First-principles data

polar orthorhombic (Pca21) HfO<sub>2</sub> with Ce on 12.5% of the cation sites (uniform switching with polar-spacer interchange, (111) film, ε<sub>biax</sub> = 0%, one quasirandom Hf<sub>28</sub>Ce<sub>4</sub>O<sub>64</sub> cell) was studied in HSE06 on r2SCAN+rVV10 geometries (remark: not checked against measurements; may be too low, as this method's own top may lie elsewhere; another path to the same state is lower), where its switching barrier equals 48.7 meV per formula unit.

calcium-doped ZrO<sub>2</sub> in the polar Pca2_1 phase, Ca on 6.25% of cation sites with compensating V_O on 3.12% of O sites ((111) film, 0% biaxial strain, Zr<sub>30</sub>Ca<sub>2</sub>O<sub>62</sub> SQS cell, homogeneous polarization switching via Pbcm with O crossing the cation planes) was studied in r2SCAN+rVV10 (remark: not checked against measurements; the polar phase is strongly distorted), where its switching barrier equals 153.1 meV per formula unit, its energy of the reversed state relative to the start, with the dopants left in place equals 9.6 meV per formula unit, its spontaneous polarization (half the charge switched along c) equals 76.8 μC/cm² and its spontaneous polarization (normal to the film) equals 44.5 μC/cm².

Within r2SCAN+rVV10, polar orthorhombic (Pca21) HfO2 with Sr on 6.25% of the cation sites and Mo on 6.25% of the cation sites (stress-free, one quasi-random Hf28Sr2Mo2O64 cell, lowest unconstrained path found for polarization reversal in 32 formula units) (remark: not checked against measurements; the saddle is unconfirmed) is found to have a switching barrier of 15.4 meV per formula unit.

Within DFT (r2SCAN), polar orthorhombic (Pca21) ZrO2 with Sr on 3.12% of the cation sites and Nb on 6.25% of the cation sites (stress-free, one quasi-random Zr29Nb2SrO64 cell, uniform polarization reversal with oxygen crossing the cation planes, through Pbcm) (remark: not checked against measurements) is found to have a switching barrier of 132.9 meV per formula unit, an energy of the reversed state relative to the start, with the dopants left in place of -1.0 meV per formula unit and a spontaneous polarization (half the charge switched along c) of 67.9 μC/cm².